Simulation summary

- Zr2IrPtCu2Al2 (space group #115): DFT-PBEsol lowest Γ-point phonon frequency excluding acoustic modes (imaginary reported as negative) 21.92 cm⁻¹
- PbSi3C3Sn (space group #6), -2% (001) biaxial strain: hybrid DFT (HSE06) atomic volume 15.3 Å3/atom
- Al5P2AsN2 (space group #119), at p = 6 GPa: DFT (LDA) εs 12.2
- PtCu2 (space group #12): EAM (force field) atomic volume 12.1 Å3/atom